Computed values

Crystal, Space group, Case, Method, Defect formation enthalpy ΔHf [eV]
LaCu2O4, "C2/c, No. 15", "neutral O vacancy (VO), O-rich", DFT (r2SCAN), 2.46
HgCdOSe, "Pca21, No. 29", "neutral Se vacancy (VSe), Se-rich", DFT (r2SCAN), 1.37
HgIn4Te3, "P-43m, No. 215", "neutral In vacancy (VIn), In-rich", r2SCAN+rVV10, 0.63
Ag2MgGeO4, "Pc, No. 7", "neutral O vacancy (VO), O-rich", hybrid DFT (HSE06), 3.12
Ti2V2C3, "R-3m, No. 166", "neutral C vacancy (Vac_{C}), C-rich", DFT (r2SCAN), 1.68
La2PtCu3, "Fmmm, No. 69", "neutral Cu vacancy (VCu), Cu-rich", DFT (r2SCAN), 0.51
Cr2SiO4, Fddd, "neutral Si vacancy, Si-rich", DFT (r2SCAN), 5.54
Ba4Cu2Sc2O9, Fmmm, "neutral O vacancy, O-rich", DFT (r2SCAN), 1.19
ZnIn2SnO6, "R3, No. 146", "neutral Zn vacancy (VZn), Zn-rich", DFT (r2SCAN), 6.97
BaBe2N2, I4/mcm, "neutral N vacancy, N-rich", r2SCAN+rVV10, 4.08
Ag6SiO4(SeO4), "I41/amd, No. 141", "neutral Ag vacancy (VAg), Ag-rich", DFT (r2SCAN), 0.74
KBiGeTe3, "P3m1, No. 156", "neutral Te vacancy (VTe), Te-rich", DFT (r2SCAN), 1.91
Ca2MgAg3, P63/mmc, "neutral Ca vacancy, Ca-rich", DFT (r2SCAN), 1.14
MgSc2O4, "Fd-3m, No. 227", "neutral O vacancy (VO), O-rich", DFT (r2SCAN), 7.14
Li2SnSe3, "Cc, No. 9", "neutral Sn vacancy (VSn), Sn-rich", r2SCAN+rVV10, 3.14
Al2IrO6, "P321, No. 150", "neutral O vacancy (VO), O-rich", DFT (r2SCAN), 3.13
SrY2O4, Pnma, "neutral O vacancy, O-rich", DFT (r2SCAN), 7.06
defect chalcopyrite cadmium thiogallate, "I-4, No. 82", "neutral Cd vacancy (VCd), Cd-rich", DFT (r2SCAN), 4.11
Ti2MnFe3, "P63/mmc, No. 194", "neutral Fe vacancy (VFe), Fe-rich", DFT (r2SCAN), 2.33
ordered Cd0.75Zn0.25Se, "P-43m, No. 215", "neutral Zn vacancy (VZn), Zn-rich", DFT (r2SCAN), 3.89
TiPtZn2, "F-43m, No. 216", "neutral Zn vacancy (VZn), Zn-rich", DFT (r2SCAN), 0.33
PbY4N3, "P63/mmc, No. 194", "neutral N vacancy (VN), N-rich", DFT (r2SCAN), 4.68
wolframite-type scandium tantalate, -, "neutral Ta vacancy (VTa), Ta-rich", DFT (r2SCAN), 15.95
In2Te2Se, "Cc, No. 9", "neutral Se vacancy (VSe), Se-rich", r2SCAN+rVV10, 2.41
CaAgZn, "C2/m, No. 12", "neutral Ca vacancy (VCa), Ca-rich", DFT (r2SCAN), 2.32
Ag3ScCl6, "R-3, No. 148", "neutral Sc vacancy (VSc), Sc-rich", DFT (r2SCAN), 8.88
CuAl3As2Se2, "P-4m2, No. 115", "neutral Se vacancy (VSe), Se-rich", DFT (r2SCAN), 3.49
NiTaO4, I41md, "neutral O vacancy, O-rich", DFT (r2SCAN), 1.82
Na2AuBi, Cmcm, "neutral Bi vacancy, Bi-rich", DFT (r2SCAN), 1.94
YVO4, Cmcm, "neutral O vacancy, O-rich", DFT (r2SCAN), 5.21
Hg2CdSeS2, "Cmc21, No. 36", "neutral Hg vacancy (VHg), Hg-rich", DFT (r2SCAN), 2.38
Ag2HgSnTe2Se2, C2, "neutral Hg vacancy, Hg-rich", r2SCAN+rVV10, 1.19